Calculated properties

## orthorhombic Al₅Ge (Cmmm, no. 65)
r2SCAN results
Al 3p partial density of states at the Fermi level per eV per Al atom: 0.22
Ge 4s partial density of states at the Fermi level per eV per Ge atom: 0.10
Ge 4p partial density of states at the Fermi level per eV per Ge atom: 0.26